First-principles data

## Ti(NMe2)4 adsorbed on bare amorphous InGaZnO4, associative (non-dissociative) adsorption at 0.86 nm⁻²
r2SCAN+rVV10 results
remark: not checked against measurements; one small patch, and a learned potential made the glass; at best metastable, as a reacted form is lower in r2SCAN+rVV10
adsorption energy (negative if bound): -3.50 eV

## α-cristobalite SiO2(101) with 4.9 single silanols per nm², reaction O-H* + HfCp2Me2 → O-Hf(C5H5)2Me* + CH4 (first ligand exchange), 1.63 nm² cell
transition-state theory on r2SCAN+rVV10 results
remark: this method missed its lab check on barriers
log10 of the rate constant of crossing the barrier in s⁻¹ (from the adsorbed state, 100 °C): 7.9
log10 of the rate constant of crossing the barrier in s⁻¹ (from the adsorbed state, 200 °C): 8.7
log10 of the rate constant of crossing the barrier in s⁻¹ (from the adsorbed state, 300 °C): 9.2
log10 of the rate constant of crossing the barrier in s⁻¹ (from the adsorbed state, 400 °C): 9.6

## Pb₃La₄ (No. 220), r2SCAN-optimized geometry
DFT (PBEsol) results
remark: its Fermi surface is small, so slight doping could change this greatly; it has a gap, or nearly one, in some functional, so may be no metal
mean Fermi velocity: 3.15 ×10⁵ m/s

## diffusion of the Si vacancy along the coincidence interface of tetragonal WSi2(110) with Ta-terminated WC-type TaN(0001), 4:9 supercell match, relative rotation 0.2°, with the strain (3.1% and 2.3%) applied to TaN
DFT (PBEsol) results
remark: the same calculation in r2SCAN missed its lab check; an idealized interface
segregation energy from the same defect in bulk WSi2 (negative if bound): -1.25 eV

## Al₃Ta (tantalum trialuminide) (No. 139), single Al self-diffusion hop by the vacancy mechanism, 2.71 Å hop from the Al 4d site to a symmetry-equivalent site, Δr = (-0.5, -0.5, 0) in fractional coordinates, D022 phase
DFT (r2SCAN) results
remark: not checked against measurements
energy barrier: 0.65 eV

## Ne + Sr system (two neutral atoms in free space), lowest-energy spin-unrestricted solution found
scalar-relativistic r2SCAN results
remark: spin-contaminated, so the true ground state's may differ
net number of unpaired spins (0.3 Å apart): 0.00
net number of unpaired spins (0.35 Å apart): 0.00
net number of unpaired spins (0.4 Å apart): 0.00
net number of unpaired spins (0.45 Å apart): 0.00
net number of unpaired spins (0.5 Å apart): 0.00
net number of unpaired spins (0.6 Å apart): 0.00

## K + Sb system (two neutral atoms in free space), collision: head-on, energy: CM frame, electronic state: lowest found
scalar-relativistic CCSD(T) results
remark: not checked against measurements
distance of closest approach (at 1000 eV): 0.602 Å
distance of closest approach (at 3000 eV): 0.4074 Å

## gas-phase ion-pair formation e⁻ + TaCl4(dmae) → TaCl3(dmae)⁺ + Cl⁻ + e⁻, dmae: 2-dimethylaminoethoxo
PBE0-D3(BJ)//ωB97X-D3(BJ) results
remark: not checked against measurements
thermochemical threshold energy at 0 K: 6.41 eV

## beta-trisilicon tetranitride, pair made of an oxygen substitutional on nitrogen and a phosphorus substitutional on silicon, charge +1, spin 1/2, on the N site with 3 Si at a mean 1.73 Å, about Cs symmetry, nucleus: Si with 4 N at 1.72 to 1.78 Å, 3.07 Å from the atom with the most spin, mean of 2 alike
r2SCAN on HSE06 geometries results
remark: this charge is never the stable one
net spin on the atom (in its Voronoi cell): 0.008 electrons

## bond-breaking step N₂H₄* → NH₂NH* + hydrogen adatom on molybdenum (110) with a preadsorbed NH density of 12.5 nm⁻², slab area 1.12 × 10⁻¹⁴ cm² per cell
RPBE//rev-vdW-DF2 results
remark: not checked against measurements
reaction energy (each species adsorbed separately): -0.32 eV

## cleavage by aqueous HCl of the Hf–N bond in a Hf(OH)₃-NH₂ cluster modeling the oxidized surface of hafnium nitride, 3 additional explicit water molecules, 1 M preassociated etchant, incoming ligand binds to the metal first
ωB97M-V/C-PCM//B3LYP-D4 results
remark: this method missed its lab check; the change with temperature is unreliable; the metal has fewer neighbors than in many solids, so may react far more easily than its film; the metal may hold too few waters; ωB97M-V's barriers on metals are below measured ones
log10 of the Eyring rate per bond in s⁻¹ (80 °C, 1 mol/L of preassociated etchant): 3.1

## the gas-phase dissociative ionization e⁻ + GaMe2Br → GaMe2 + Br⁺ + 2 e⁻
B2GP-PLYP-D3(BJ)//ωB97X-D3(BJ) results
remark: not checked against measurements
thermochemical threshold energy at 0 K: 15.80 eV

## NiAl (nickel monoaluminide) (No. 221), V_Al–B complex, B adjacent to 8 Ni and 6 Al, including the cost of creating the vacancy, B₂H₆ as B source with H₂ as by-product, elemental reservoir for the removed Al
RPBE on rescaled r2SCAN geometries results
remark: not checked against measurements
solution energy (without zero-point energy): 2.35 eV
solution energy (with zero-point energy from r2SCAN): 1.97 eV

## RuCl₂(CO) on the (0001) surface of ruthenium precovered with 9.8 oxygen atoms per nm², slab area 1.02 × 10⁻¹⁴ cm² per cell
r2SCAN+rVV10//rev-vdW-DF2 results
remark: the same calculation in rev-vdW-DF2 missed its lab check on clean surfaces; the layer rearranges into a higher form than its reference, and a lower one may exist; an adsorbed state may be short-lived
change in adsorption energy from the clean surface (positive if weaker): 1.52 eV

## CsCl-type AuMg, r2SCAN-optimized geometry
LAK + Boltzmann transport with a constant mean free path results
remark: not checked against measurements
transverse orbital magnetoresistance Δρ/ρ (averaged over three axes, with field times mean free path at 100 T nm): 0.53 %
transverse orbital magnetoresistance Δρ/ρ (averaged over three axes, with field times mean free path at 1000 T nm): 19 %
longitudinal orbital magnetoresistance Δρ/ρ (averaged over three axes, with field times mean free path at 100 T nm): 0.16 %
longitudinal orbital magnetoresistance Δρ/ρ (averaged over three axes, with field times mean free path at 1000 T nm): 5.7 %

## zincite (zinc monoxide), pair made of a gallium substitutional on zinc and a zinc monovacancy, charge +1, spin 1, about Cs symmetry, nucleus: O with 4 Zn at 1.96 to 1.98 Å, 3.02 Å from the atom with the most spin, mean of 2 alike
DD-PBE0 on HSE06 geometries results
isotropic ¹⁷O hyperfine coupling a: -1.72 MHz
axial ¹⁷O hyperfine coupling b (A∥ = a + 2b): -2.84 MHz
quadrupole coupling eQVzz/h of ¹⁷O: -0.58 MHz
net spin on the atom (in its Voronoi cell): 0.030 electrons